Calculated properties

Pb3LaTe4 [No. 221] was studied in LDA (remark: doubtful), where its D(E) averaged from about 0.4 eV below to about 0.4 eV above EF equals 0.461 states/eV per atom and its ΔH_mix relative to LaTe (Fm-3m) and PbTe (Fm-3m) equals 42.05 meV atom⁻¹. Within rVV10, B2 PtSc [No. 221] is found to have a D(E) averaged from about 0.2 eV below to about 0.2 eV above EF of 0.656 states/eV per atom, an orientationally averaged unscreened plasma frequency of 6.969 eV and an orientation-averaged ρλ product of 7.571 10⁻¹⁶ Ω m². Hf2TaC2N [P-3m1] was studied in PBEsol (remark: without LO-TO splitting), where its top zone-centre optical mode equals 655 cm^-1. TaWC2 [No. 25] was studied in PBE (remark: doubtful: it includes the strain energy of another functional's geometry), where its formation energy from the elements equals -0.20 eV/atom.